First-principles data

crystal & space group & system & theory & remark & result \\
\hline
RbCrCl₃ & C2/c & Sb_Cr center (site 2 of 2), 1/8 substitution & HSE06 hybrid DFT & not the ground state & calculated widest DOS gap near the Fermi level E_F 2.020 eV; calculated energy of the lowest unoccupied state relative to the highest occupied state 2.020 eV; net μ_spin per cell 29 Bohr magnetons; maximum local spin moment 3.603 Bohr magnetons \\
Hf2Zr2VN5 & R-3m & B substituting for N (next to 3 Hf and 3 Zr), 1 in 20 & PBEsol+DMFT & - & maximum PM-phase persistent d-shell moment 2.312 Bohr magnetons; largest instantaneous d-electron local moment 2.637 Bohr magnetons \\